Computed values

Compound & Symmetry & Method & Heat of formation [eV per atom] \\
\hline
Co3IrGe4 & C2/m & HSE06 & -0.03 \\